## dissociative electron ionisation of an isolated BHFCl molecule giving neutral BHF, Cl⁺ and 2 outgoing electrons
B2GP-PLYP-D3(BJ)//ωB97X-D3(BJ) results
remark: not checked against measurements
thermochemical threshold E<sub>th</sub>(0 K): 18.11 eV

## aqueous conversion of [La(HPO4)(H2O)8]⁺ (capped square antiprismatic, singlet, ligand bound by 1 phosphoryl O, protonated at phosphoryl O) to [La(HPO4)(H2O)7]⁺ (dodecahedral, singlet, ligand bound by 1 phosphoryl O, protonated at phosphoryl O), balanced by liquid water; ligand, in any protonation state: phosphate
ωB97M-V/SMD//B3LYP-D4 with no outer waters results
remark: not checked against measurements
ΔG° at 25 °C: 0.0 kJ mol⁻¹

## orthorhombic HfZrO<sub>4</sub> (HZO) (space group Cmmm), In atom occupying a Hf lattice site (In<sub>Hf</sub>)
r2SCAN results
unpaired electron number in the q = 0 state: 1
unpaired electron number in the q = -1 state: 0.0

## the aqueous cleavage of the Si-N bond of Si(NHSiH3)2F-NHSiH3 (a cluster model of silicon nitride) by water (helped by H2PO4⁻), 3 further explicit waters, etchant at 1 mol/L, associative path
B3LYP-D4/C-PCM results
remark: this method missed its lab check; ωB97M-V's Si-N barriers are far below those from measured etch rates
Gibbs free energy increase at 25 °C between the two points that define the ωB97M-V barrier: 48.7 kJ mol⁻¹

## gas-phase ion-pair formation e⁻ + AlMe3(AsH3) → AlMe2(AsH3)⁺ + CH3⁻ + e⁻
B2GP-PLYP-D3(BJ)//ωB97X-D3(BJ) results
remark: not checked against measurements
thermochemical threshold E<sub>th</sub>(0 K): 8.77 eV

## adsorbate-free Ta(110), surface Ta atom (bonded to H and 10 Ta, and to O of the adsorbate; level with the adsorbate-free surface's top heavy atom) beside reacted EtOH (split into C2H5O (on Ta) and H (on Ta)), coverage 0.81 per nm²
r2SCAN on r2SCAN+rVV10 geometries results
remark: other products may be lower
ground-state q<sub>Bader</sub>(Ta): 0.39 e
q<sub>Bader</sub>(Ta) with the core hole (hole charge included): -0.30 e

## alpha-quartz SiO2 (space group P3221), Cr on Si's site, charge -1, spin 3/2, about C2 symmetry, nucleus: O with 1 Si at 1.58 Å and 1 Cr at 1.83 Å, 1.83 Å from the atom with the most spin, mean of 2 alike
DD-PBE0 on HSE06 geometries results
isotropic ¹⁷O HFCC: 1.98 MHz
¹⁷O anisotropic HFCC A<sub>aniso</sub> (A∥ = A<sub>iso</sub> + 2A_aniso): 1.72 MHz
oxygen-17 quadrupole coupling constant (QCC): -4.05 MHz
spin-up minus spin-down electron count in the atom's Voronoi cell: 0.041 electrons

## a-InGaZnO<sub>4</sub> (cooling rate 3 K/ps), In atom (with a share of the trapped electrons; neighbours O at 2.10, 2.19, 2.22 and 2.27 Å; nearest metal Ga at 2.71 Å; 1.64 Å from the defect) at an O vacancy holding one H (charge -1; as H on metal; the missing O was bonded to 1 In and 2 Ga; nearest metals Ga at 1.6 Å, In at 1.6 Å, Ga at 2.2 Å, In at 3.1 Å and Ga at 3.6 Å)
r2SCAN results
remark: a learned potential made the glass; metals trap two of the electrons, and in HSE06 such forms are almost never as stable as charge +1
defect-induced increase in the s-electron population of the atom's sphere: 0.11

## clean tungsten (110) surface, inhibitor layer of trimethoxy(phenyl)silane (bound by SiPh(OMe)3 → SiC9H13O3* + ½ H2), 1.48 nm² cell
r2SCAN+rVV10 results
remark: this method missed its lab check on layers' densities and losses; a molecule has in effect broken
saturation density of molecules, until sites are exhausted or further molecules bind over 2.0 eV more weakly than the first: 1.3 molecules per nm²

## clean Si0.5Ge0.5(001)-2×1, reaction SiH3CH3(g) → SiH2CH3* + H* (dissociative adsorption) at the two atoms of one dimer (bare Si and bare Si), 2.46 nm² cell
transition-state theory on HSE06-D3(BJ)//r2SCAN+rVV10 results
remark: r2SCAN+rVV10 missed its lab check on barriers; one random arrangement of the alloy
log rate (base 10, s⁻¹ per free site) with the gas at 1 Torr as the initial state, at 400 °C: 3.9
log rate (base 10, s⁻¹ per free site) with the gas at 1 Torr as the initial state, at 600 °C: 3.5
log rate (base 10, s⁻¹ per free site) with the gas at 1 Torr as the initial state, at 800 °C: 3.3
log rate (base 10, s⁻¹ per free site) with the gas at 1 Torr as the initial state, at 1000 °C: 3.2
base-10 logarithm of the rate constant (s⁻¹) at 400 °C, with the adsorbed state as the initial state: 10.2
base-10 logarithm of the rate constant (s⁻¹) at 600 °C, with the adsorbed state as the initial state: 10.7

## reaction Ti(N(CH3)2)4(g) + 7/2 [AlH(CH3)2]2(g) → TiAl2(s) + 4 Al(N(CH3)2)(CH3)2(g) + AlH2(CH3)(g) + 5 CH4(g)
rev-vdW-DF2 results
remark: this method missed its lab check, putting depositions too far uphill
electronic energy of reaction: -1.29 eV
reaction Gibbs energy at 200 °C with all gaseous species at partial pressures of 1 bar: -4.32 eV
reaction Gibbs energy at 300 °C with all gaseous species at partial pressures of 1 bar: -4.99 eV
reaction Gibbs energy at 400 °C with all gaseous species at partial pressures of 1 bar: -5.64 eV

## Ge-O bond breaking by HF(aq) in GeO<sub>2</sub> modeled as a Ge(OH)<sub>3</sub>-OGeH<sub>3</sub> cluster, 3 further explicit waters, etchant at 1 mol/L, associative path
ωB97M-V/SMD//B3LYP-D4 results
remark: this method missed its lab check; the change with temperature is unreliable
effective activation Gibbs energy at 80 °C (maximum rise above the lowest preceding minimum, reactants included): 55.0 kJ mol⁻¹
log₁₀(k<sub>TST</sub>/s⁻¹) per bond (80 °C, [etchant] = 1 M): 4.7

## amorphous Al2O3 with 7.2 OH per nm², reaction [C6H5N]H* + AlMe3 → [C6H5N]AlMe2* + CH4 (AlMe3 = trimethylaluminium) at a full inhibitor layer of aniline (bound by aniline + OH* → C6H6N* + H2O; 4.5 per nm²), 1.11 nm² cell, gas at 10 Pa
transition-state theory on HSE06-D3(BJ)//r2SCAN+rVV10 results
remark: not checked against measurements; one patch of a glass that a learned potential made; the slab has a lower form; with estimated vibrations
log10(r<sub>net</sub> / s⁻¹) per site at 150 °C, competing reactions neglected: -22.9
log10(r<sub>net</sub> / s⁻¹) per site at 250 °C, competing reactions neglected: -19.2
log10(r<sub>net</sub> / s⁻¹) per site at 350 °C, competing reactions neglected: -16.7

## Si (silicon), substitutional Ag (Ag<sub>Si</sub>), charge -2, spin 1/2, about C1 symmetry, nucleus: Si with 3 Si at 2.31 to 2.36 Å and 1 Ag at 2.40 Å, 3.79 Å from the atom with the most spin
PBEsol on HSE06 geometries results
spin-up minus spin-down electron count in the atom's Voronoi cell: 0.112 electrons

## reaction Mo(CH2CHCH2)Cp(CO)2(g) + 8 HCOOH(g) → Mo(s) + 18 CO(g) + 13 H2(g)
r2SCAN+rVV10//rev-vdW-DF2 results
remark: this method missed its lab check, putting depositions too far uphill
electronic energy of reaction: 23.14 eV
reaction Gibbs energy at 200 °C with all gaseous species at partial pressures of 1 bar: 5.03 eV
reaction Gibbs energy at 300 °C with all gaseous species at partial pressures of 1 bar: 1.98 eV
reaction Gibbs energy at 400 °C with all gaseous species at partial pressures of 1 bar: -1.09 eV

## vacancy-compensated Gd-doped ZrO<sub>2</sub> (monoclinic, P21/c) with 18.8% Gd on cation sites and 4.69% vacancies on O sites, stress-free, one quasi-random Zr26Gd6O61 cell
HSE06 results
remark: not checked against measurements; 4f levels left out
computed energy band gap (counting any defect levels): 5.26 eV